Within r²SCAN+U, the (100) facet of V3UO10 (P-1) (top layer 2 O, then O, from the bulk band edges) is found to have an electron affinity of 5.32 eV. Within HSE, the (11-20) facet of KCdZn2B2O6F (P-31c) (top layer O, then O, from the bulk band edges) is found to have an electron affinity of 3.05 eV. The (110) surface of Ca2BiVO6 (Cmc21) (ending in O over CaO, from the bulk band edges) was studied in HSE, where its electron affinity equals 1.71 eV. The (001) facet of AuCuF4 (P-1) (top layer Au, then F, from the bulk band edges) was studied in HSE, where its electron affinity equals 5.75 eV. Within r²SCAN, the (001) surface of Gd5Y11O24 (P1) (ending in Y3O4 over GdO2, from the bulk band edges) is found to have an electron affinity of 0.61 eV. Within HSE, the (110) facet of zinc hexathiohypodiphosphate (Zn2P2S6) (C2/m) (top layer S, then Zn, S, S and P, from the bulk band edges) is found to have an electron affinity of 3.34 eV. Within r²SCAN, the (0001) surface of BaAg2MgV2O8 (P-3) (ending in half a plane of Ba over O, from the bulk band edges) is found to have an electron affinity of 1.92 eV. The (111) facet of kieserite-type ZnSeO4·H2O (top layer H, then H, O, O and O, from the bulk band edges) was studied in r²SCAN, where its electron affinity equals 4.25 eV. Within r²SCAN, the (10-11) facet of hexagonal trilithium phosphide (top layer Li, then 2 Li, from the bulk band edges) is found to have an electron affinity of 1.92 eV. The (010) facet of La4As2O3S6 (Iba2) (top layer half a plane of O, then LaS, from the bulk band edges) was studied in HSE, where its electron affinity equals 2.99 eV. The (011) surface of Pd3(AsO4)2 (P-1) (ending in Pd over 2 O, from the bulk band edges) was studied in r²SCAN, where its electron affinity equals 5.70 eV. The (201) facet of thallous fluoride (TlF) (Pbcm) (top layer Tl, then F, from the bulk band edges) was studied in HSE, where its electron affinity equals 2.58 eV. The (10-10) surface of KAsF6 (R-3m) (ending in F (out of 3 F) over 2 F (out of 3 F) and KAs, from the bulk band edges) was studied in r²SCAN, where its electron affinity equals 3.70 eV. The (010) facet of W2Bi2O9 (Pbcn) (top layer 2 O, then 4 O, from the bulk band edges) was studied in r²SCAN, where its electron affinity equals 4.71 eV. Within HSE, the (110) facet of GaCu2BS4 (I-4) (top layer S, then CuGa, from the bulk band edges) is found to have an electron affinity of 2.97 eV. The (10-1) facet of IrCa3O6 (P21/c) (top layer O, then O, from the bulk band edges) was studied in HSE, where its electron affinity equals 4.94 eV. The (1-10) surface of C5H16Cl2MgO9P2 (P-1) (ending in H (out of H2O3) over 2 H (out of H3Cl), H (out of HO), C (out of CHP2O), H (out of H2O), C (out of CH), 2 H (out of H2O2), C (out of CH), H (out of 3 H), CO, 2 H (out of 3 H), H (out of CH), 2 O (out of H2O2), H (out of CH), HO (out of H2O), HP2O (out of CHP2O), HOCl (out of H4OCl), HO3 (out of H2O3) and CCl, from the bulk band edges) was studied in HSE, where its electron affinity equals 0.81 eV. The (001) facet of FePSe (P21/c) (top layer P, then Se, from the bulk band edges) was studied in HSE, where its electron affinity equals 4.98 eV. Within r²SCAN+rVV10, the (110) facet of Ga2GeTe (I-42d) (top layer Ga, then GeTe, from the bulk band edges) is found to have an electron affinity of 4.02 eV. Within r²SCAN, the (31-1) facet of La2N2Se (C2/c) (top layer N, then La, from the bulk band edges) is found to have an electron affinity of 2.05 eV. The (10-11) facet of YLa3O6 (R-3) (top layer half a plane of Y, then O, from the bulk band edges) was studied in r²SCAN, where its electron affinity equals -0.25 eV. Within r²SCAN, the (120) facet of calcium metagermanate perovskite (Pnma) (top layer O, then O and Ca2Ge2O2, from the bulk band edges) is found to have an electron affinity of 4.32 eV. Within HSE, the (10-11) surface of rhombohedral Al4C3 (R-3m) (ending in Al over C, Al and C, from the bulk band edges) is found to have an electron affinity of 2.53 eV. The (101) facet of AlGa4CuTe8 (P-42m) (top layer 2 Te, then 2 Ga, from the bulk band edges) was studied in HSE, where its electron affinity equals 4.50 eV. The (001) facet of TiUBaO6 (P21/c) (top layer O, then O and U, from the bulk band edges) was studied in r²SCAN, where its electron affinity equals 3.74 eV. Within r²SCAN, the (001) facet of praseodymium scandium borate (PrSc3(BO3)4) (C2/c) (top layer 2 O, then Sc, from the bulk band edges) (remark: 4f levels left out) is found to have an electron affinity of 2.14 eV. The (10-11) facet of ScY3O6 (R-3) (top layer half a plane of Y, then O and O, from the bulk band edges) was studied in HSE, where its electron affinity equals -0.10 eV. The (110) facet of MgAgAs-type PtErSb (top layer PtErSb, then PtErSb, from the bulk band edges) was studied in r²SCAN (remark: 4f levels left out), where its electron affinity equals 3.44 eV. Within HSE, the (001) facet of Ga4GeSb2Te (I-42m) (top layer half a plane of Ga, then GeTe, from the bulk band edges) is found to have an electron affinity of 3.74 eV. The (101) facet of beta-barium tetraborate (top layer B2O3, then BaO2, from the bulk band edges) was studied in r²SCAN, where its electron affinity equals -0.85 eV. Within r²SCAN+rVV10, the (10-1) facet of SnCaSr2Te4 (P2/m) (top layer SrCaTe2, then SrSnTe2, from the bulk band edges) is found to have an electron affinity of 2.33 eV. The (012) surface of Cs2AgCl3 (Pnma) (ending in Cs over AgCl2, Cs and Cl, from the bulk band edges) was studied in HSE, where its electron affinity equals 1.61 eV.